hexagonal Ti<sub>5</sub>Si<sub>3</sub>, Ge substituting for Si, 8.33% Ge-doped / GGA-PBEsol / a: 7.412 Å / c-axis lattice parameter: 5.080 Å / ⟨d⟩ from the doped site to its 11 NNs: 2.720 Å / relative change in volume per atom: 0.350 %